Calculated properties

Q: What does r²SCAN give for Mg₅Ni [Pmma, orthorhombic]?
A: The CIELAB lightness is 90, the a* (CIELAB colour) is -1, the b* (CIELAB color) is -3 and the C* is 3.